Formula  Case  Functional  Remark  Largest free energy barrier at 25 °C measured from the reactants or any preceding minimum [kJ/mol]  log10 of the Eyring rate constant per bond (s⁻¹) in pure water at 25 °C
splitting of the germanium–hydrogen bond of GeH(SiH3)2–H (a cluster mimicking SiGe) by solvent water  direct pathway with no adduct intermediate, in pure water, 3 extra water molecules treated explicitly  PBE0-D3(BJ)/SMD//B3LYP-D4  this method missed its lab check; ωB97M-V's barriers for Ge and SiGe are far above those from measured etch rates  177.1  -18.2